Simulation summary

Calculations on an isolated slab with 8 metal-atom layers built from bulk ferroelectric Pca21 Hf0.5Zr0.5O2 in the (101) orientation (P_s along c, interleaved Hf and Zr atomic layers, double-sided NH3 adsorption, 3 per side per 37 Å² cell) with r2SCAN+rVV10 (remark: not checked against measurements; it may have no barrier to the lower form; only metastable) yield a mean bond length of oxygen with 3 cation neighbours on the negatively polarised face of 2.11 Å, a mean Bader charge on O atoms coordinated to 3 cations on the negatively poled surface of -1.32 e, a mean bond distance of OH with 1 neighboring cation at the surface with negative polarization charge of 2.15 Å and an avg. Bader partial charge of OH (bound to 1 cation, negative polar surface) of -0.73 e.